First-principles data

Within rev-vdW-DF2//r2SCAN+rVV10, the etch step HBr(g) → Br (on 1 Al) + H (on 1 N) (HBr splitting its H-Br bond, starting over Al and N) on pristine AlN(101̄0) (cell area 0.93 nm²) (remark: not checked against measurements) is found to have a reaction energy (from the separated reactants to the product) of -3.29 eV.

Within harmonic transition-state theory on r2SCAN+rVV10//rev-vdW-DF2, the reaction Ru(EtCp)* → Ru(cyclo[C(CH2CH2)CHCHCHCH])* + H* on Ru(10-11) (remark: the same calculation in rev-vdW-DF2 missed its lab check on barriers) is found to have a log10 of the forward rate constant in s⁻¹ (200 °C) of 7.0, a log10 of the forward rate constant in s⁻¹ (300 °C) of 7.9, a log10 of the forward rate constant in s⁻¹ (400 °C) of 8.5 and a log10 of the backward rate constant in s⁻¹ (300 °C, per site at unit coverages) of 4.5.